First-principles data

Bi2S2Se (space group Immm) / SevenNet-0 (machine-learned potential) / atomic volume 30.6 Å^3/atom
LuIr3B2 (space group P6/mmm), neutral Lu vacancy, 36-atom cell / r²SCAN / mean radial displacement of the defect's first coordination shell (positive outward) -0.019 Å / largest displacement magnitude among host-lattice atoms 0.333 Å
Pt5Ag (space group Cmmm) / GGA-PBEsol / frequency of the lowest Γ-point optical mode (negative values denote imaginary frequencies) 101.6 cm⁻¹
BaZn2Al2Ga3 (space group Cm) / r2SCAN+SOC (remark: doubtful: it includes the strain energy of another functional's geometry) / formation energy -0.22 eV atom⁻¹
zinc molybdate (ZnMoO4) (space group P21/c) / HSE / calculated VBM–CBM gap 5.97 eV [lab value: ZnMoO4 (wolframite, P2/c): band gap 3.22 eV]
MgAgAs-type ErPtSb / r²SCAN / atomic volume 23.4 Å^3/atom
Hf3Zr3VBi2 (space group P31m), neutral V interstitial, 27-atom cell / HSEsol (remark: doubtful: the average over energy may be far from the value at the Fermi level itself, and can even change the other way) / electronic DOS in a window of about ±0.4 eV centered on the Fermi energy 0.574 states/eV per atom
Sc2Au2Zn3, thin (100)-oriented layer, thickness: approx. 9 Å, indexing: ordered cell, substitution: Cu for outermost Au / HISS / electronic DOS in a window of about ±0.2 eV centered on the Fermi energy 0.463 states/eV per atom